Compound; Symmetry; Case; Method; Net spin moment of the cell [μB]; Largest spin moment on one atom [μB]
CsSrSbBr6; P312; neutral Sb-on-Br antisite, 27-atom cell; r2SCAN; 1.999; 0.721